{"formula": "In11 Mg3", "sg": "Immm", "xc": "DFT (r2SCAN)", "per-atom electron population of the occupied In(5s) states": 1.3, "occupied In 5s band centre relative to EF [eV]": -5.04, "per-atom electron population of the occupied In(5p) states": 2.1, "occupied In 5p band centre relative to EF [eV]": -3.21}